DFT results

formula, system, functional, "d_min(Au–O), q = 0 [Å]", "off-center distance of the Au dopant, charge state 0 [Å]", "d_min(Au–O), q = -2 [Å]", "off-center distance of the Au dopant, charge state -2 [Å]", "d_min(Au–O), q = -4 [Å]", "off-center distance of the Au dopant, charge state -4 [Å]"
A-type lanthana, gold on the lanthanum site (AuLa), r2SCAN, 1.99, 1.08, 2.01, 1.07, 2.98, 1.01